{"formula": "tetragonal Ag3 Ba2 Bi4 Li1", "sg": "P-4m2", "xc": "r²SCAN, for its lowest face", "surface energy [J/m²]": 0.47, "work function [eV]": 3.93}